First-principles data

amorphous In-Ga-Zn oxide (In:Ga:Zn = 5:1:6), Zn atom (bonded to 4 O; 2.61 Å from the defect) at interstitial H (charge +1; as a hydroxyl; nearest metals Zn at 2.6 Å, Zn at 2.6 Å, In at 2.6 Å, Zn at 2.8 Å and Zn at 2.8 Å)
functional: LAK on r2SCAN geometries
remark: such values missed their lab check; a learned potential made the glass; includes a lasting rearrangement of the glass
quadrupole coupling C_Q of ⁶⁷Zn: -20.4 MHz

CH2 substituting for S in freestanding monolayer 2H-WS2
functional: hybrid DFT (HSE06)
remark: a lower bound, as the guest's own compounds aren't counted; not checked against measurements
formation energy when neutral (W-rich, with C from graphite and H from H2 gas): 0.74 eV
formation energy when neutral (S-rich, with C from graphite and H from H2 gas): 2.11 eV

amorphous InGaZnO4 surface with OH at an areal density of 6.9 nm⁻², Ga atom (in CH3Ga; bonded to C, and to 3 O of the surface) of the adsorbed product of the step O-H* + O-GaMe2* → (O)2GaMe* + CH4 (earlier: GaMe3 binds at O-H and loses Me as CH4), adsorbate coverage of 0.86 per nm²
functional: r2SCAN on r2SCAN+rVV10 geometries
remark: one small patch, and a learned potential made the glass; the surface is metastable, as it has a lower form; the product may have lower forms
Bader charge of Ga (ground state): 1.65 e
Bader charge of Ga (with the core hole, counting its charge): 1.99 e
adsorbate's gain of Bader electrons with the core hole (which overstates the charge transfer): 0.40

bare Mo(110), surface Mo atom (bonded to 10 Mo, and to 2 C and Mo of the adsorbate; 0.2 Å above the adsorbate-free surface's top heavy atom; one of 2 alike) beside intact adsorbed Mo(C6H6)2, coverage 0.89 per nm²
functional: PBEsol ΔSCF on r2SCAN+rVV10 geometries
remark: its lab check passed, but had no case like this; partly dissociated, with a bond stretched by over 18%; at best metastable, as a reacted form is lower
core-level Mo 3d5/2 binding energy (from the Fermi level, calibrated to one measured line): 227.84 eV
core-level Mo 3d5/2 binding-energy shift (relative to the substrate's own line): -0.05 eV

a-Al2O3 slab with 7.2 surface OH per nm², Mo(CO)6 adsorbed on a full inhibitor layer of bis(dimethylamino)dimethylsilane (bound by SiMe2(NMe2)2 + H* → SiC4H12N* + C2H7N; 1.8 per nm²), 1.11 nm² surface unit cell
functional: transition-state theory on ωB97M-V//r2SCAN+rVV10
remark: not checked against measurements; one patch of a glass that a learned potential made; the slab has a lower form; with estimated vibrations
Arrhenius activation energy of molecular desorption (250 °C): 0.47 eV
log10 of the rate constant of molecular desorption in s⁻¹ (150 °C): 10.8
log10 of the rate constant of molecular desorption in s⁻¹ (250 °C): 11.9
log10 of the rate constant of molecular desorption in s⁻¹ (350 °C): 12.6

rutile TiO2 with 2 Ti replaced by Sc and 1 by W in a supercell of 8 formula units, minimum-energy arrangement among those tried, cell and ions relaxed to zero stress, Imm2, a ≤ b along the undistorted rutile axes
functional: DFT (LDA)
remark: the same calculation in r2SCAN+rVV10 missed its lab check; the cell is polar, so this may be a frozen ferroelectric's response; undoped rutile TiO2 comes out much too soft
soft-mode frequency along a: 129 cm-1
soft-mode frequency along b: 129 cm-1
soft-mode frequency along c: 106 cm-1
soft-mode share of the ionic permittivity along a: 0.14
soft-mode share of the ionic permittivity along b: 0.14
soft-mode share of the ionic permittivity along c: 0.18

AlBrCl2(ads) on Al3Ti(110) with Al termination
functional: detailed balance with unit sticking on r2SCAN+rVV10//rev-vdW-DF2
remark: the same calculation in rev-vdW-DF2 missed its lab check on binding energies
log10 of the desorption rate constant in s⁻¹ (200 °C): -5.5
log10 of the desorption rate constant in s⁻¹ (300 °C): -1.6
log10 of the desorption rate constant in s⁻¹ (400 °C): 1.1

dried a-SiO2 with strained, exposed Si sites and 1.4 free OH/nm², reaction HfCl4 → HfCl3* + Cl* (opening one of the surface's Si-O bonds), 1.45 nm² surface unit cell
functional: rev-vdW-DF2//r2SCAN+rVV10
remark: r2SCAN+rVV10 missed its lab check on barriers; a higher saddle may lie on the way; one patch of a glass that a learned potential made; the slab has a lower form
activation barrier (from the adsorbed state): 0.40 eV
transition-state energy (relative to the separated reactants): -0.60 eV